First-principles data

Compound & Symmetry & Case & Method & Remark & Result \\
\hline
adsorbed MoO2Cl2 on the silicon-terminated (110) surface of Mo3Si already bearing 3.7 N(CH3)2 per square nanometer & - & surface cell area 1.35 nm² & rev-vdW-DF2 & the layer rearranges into a higher form than its reference, and a lower one may exist; the search may have missed a lower arrangement of the layer & minimum adsorbate–surface Mo–Si distance 2.44 Å; shortest bond from adsorbate Mo to surface Mo 2.69 Å; minimum adsorbate–surface O–Si distance 1.70 Å; minimum adsorbate–surface O–Mo distance 2.15 Å; intramolecular Mo–Cl bond length of the adsorbed species 2.41 Å; intramolecular Mo–O bond length of the adsorbed species 2.06 Å \\
Al(CH3)2 adsorbed on the Al/Cu-terminated (001) surface of η2-CuAl, indexed with b < c < a & - & - & rev-vdW-DF2 & - & shortest bond from adsorbate Al to surface Al 2.59 Å; minimum adsorbate–surface Al–Cu distance 2.69 Å; minimum adsorbate–surface C–Al distance 2.20 Å; r_max(Al–C), adsorbate-internal bonds 2.16 Å; r_max(C–H), adsorbate-internal bonds 1.11 Å \\
(In + Ta)-doped rutile TiO2 (16-f.u. cell, Ti sites substituted with 1 In and 1 Ta) & - & lowest-energy configuration found, relaxed at zero stress, space group Cm, ideal rutile axes a ≤ b, single domain, clamped, 0 K & PBEsol & the same calculation in r2SCAN+rVV10 missed its lab check; the rutile cell can't hold a distortion that may lower it; functionals disagree on how polar it is; the cell is polar, so this may be a frozen ferroelectric's response; undoped rutile TiO2 comes out much too soft & effective dielectric constant along the b axis over a ±1 MV/cm field range 241; polarisation response to a 1 MV/cm field along b, in the less polarisable sense 21.06 μC/cm²; stored energy density U under an electric field of 1 MV/cm in the less polarizable sense along b 8.99 J/cm³; field-induced polarization at 1 MV/cm along b in the softer sense 21.46 μC/cm²; energy-storage density W at E = 1 MV/cm (E ∥ b, softer polarity) 9.24 J/cm³ \\
HfO2 in the non-polar Pbcn orthorhombic phase with uncompensated vacancies at 1.56% of the O sites & - & lattice-matched to the (001) plane of the polar phase at 0% biaxial strain, in its own lowest-energy orientation, Hf32O63 supercell & r2SCAN+rVV10 & not checked against measurements & ΔE vs. polar Pca21 film 99.2 meV per formula unit \\
a regular Hf-O bond near the interface of HfO2 on GaN(0001) & - & 1.4 Å into the amorphous HfO2 from interface 1, the Ga face, (0001), of GaN against HfO2, total charge 0, reaction: among the atoms of Hf-O + H2, a step that breaks H-H and forms O-H, Hf-H and Hf-H & r2SCAN + transition-state theory with a kT/h prefactor & one path at one site in one model; a more direct path may be much lower; not checked against measurements & log10 of the forward rate constant (s⁻¹) from the ZPE-corrected barrier at 125 °C 1.8; log10 of the forward rate constant (s⁻¹) from the ZPE-corrected barrier at 400 °C 6.6; common logarithm of the zero-point-corrected back-reaction rate in s⁻¹ at 125 °C 1.9; common logarithm of the zero-point-corrected back-reaction rate in s⁻¹ at 400 °C 6.7 \\
tetragonal SrTiO3 & I4/mcm & Rh on Ti's site, charge +1, spin 1, about C1 symmetry, nucleus: Rh with 6 O at 1.86 to 1.99 Å, part of the defect and with the most spin & HSE06 & transition-metal guests' couplings missed their lab check; some of the distortion may be the host's own; the orbital term is left out, and may be large & rhodium-103 principal hyperfine constant smallest in magnitude 15.5 MHz; intermediate-magnitude principal value of the ¹⁰³Rh hyperfine tensor 47.5 MHz; largest-magnitude principal value of the ¹⁰³Rh hyperfine tensor 47.6 MHz; core-polarization part of the isotropic ¹⁰³Rh hyperfine coupling 12.8 MHz \\
second transition state in the aqueous oxidation of the Si-Si bond of Si(OH)3-Si(OH)3 (a cluster model of silicon) by HO2⁻ & - & 3 further explicit waters, etchant at 1 mol/L, multistep oxidation; at this point: Si-O forms, Si-Si breaks, O-O breaks and 2 H transfers & B3LYP-D4/C-PCM & - & Si-Si bond distance (bond to the leaving group) 2.441 Å; magnitude of the imaginary frequency ν‡ 382 cm-1; forming Si–O bond distance 2.363 Å; attack angle relative to the bond to the leaving group 43 degrees \\
bare (110) face of In0.5Ga0.5As & - & surface Ga atom (bonded to 3 As, and to S of the adsorbate; 0.6 Å below the adsorbate-free surface's top heavy atom) beside intact adsorbed EtSH, areal coverage of 0.69 per square nanometer & r2SCAN on r2SCAN+rVV10 geometries & the alloy is an ordered stand-in & Bader effective charge of gallium in the ground state 0.74 e; Q_Bader of Ga (final state, incl. core-hole charge) 0.67 e \\
Ga-Zn-O in the amorphous phase (Ga:Zn at. ratio 1:1) & - & O atom (bonded to 2 Ga and 1 Zn at 1.83 to 1.97 Å), defect-free quenched configuration #4 & r2SCAN & such values missed their lab check; a learned potential made the glass & electric quadrupole coupling constant C_Q of the O-17 nucleus 4.70 MHz; electric-field-gradient (EFG) asymmetry η 0.71 \\
reaction Co(iPr-dad)2* → Co(iPr-dad)* + iPr-dad* on Co/Si-terminated CoSi(100) precovered with 2.6 CH3 per nm² & - & 1.56 nm² cell, iPr-dad: 1,4-diisopropyl-1,4-diazabutadiene & optB88-vdW//rev-vdW-DF2 & the same calculation in rev-vdW-DF2 missed its lab check on clean surfaces' barriers; the program warned about an electronic state; no saddle, and the path may rise further & activation energy along the proposed path, from the adsorbed reactant 1.61 eV \\
V_Ga near the SiO2/GaN(1-100) interface & - & 6.3 Å into the GaN from interface 1, at a site bonded to 4 N, Fermi level at the VBM of GaN, against α-Ga & HISS & one site in one model; the defect moves or rebonds away from this site; a hybrid's energy for a metal is a doubtful reference; not checked against measurements & defect formation energy in charge state +4 4.55 eV; defect formation energy in charge state +3 4.85 eV; defect formation energy in charge state +2 6.18 eV \\
4H-SiC & P63mc, hexagonal & Cl_{C}-Ti_{Si} complex, 4H polytype, charge -1, spin 1, on the quasi-cubic site of C and the quasi-cubic site of Si, about Cs symmetry, nucleus: Si with 4 C at 1.81 to 1.91 Å, 3.17 Å from the atom with the most spin, mean of 2 alike & PBEsol on HSE06 geometries & the isotropic part lacks core polarization & isotropic part of the ²⁹Si hyperfine tensor -9.12 MHz; ²⁹Si anisotropic HFCC A_aniso (A∥ = A_iso + 2A_aniso) -0.44 MHz \\